First-principles data

[BEEF-vdW] Pd7AuAl8 (Cm) (remark: doubtful: the cell and its end members may not have kept one structure): energy of mixing from AuAl and PdAl in the Pnma structure = -5.860 meV/atom